Computed values

Formula; Space group; Theory; Film's extinction coefficient k at 193 nm; Film's refractive index n at 193 nm
Rb2In2TeS3; C2/c; r2SCAN+rVV10 with the gap of HSE06, with independent particles; 1.68; 2.28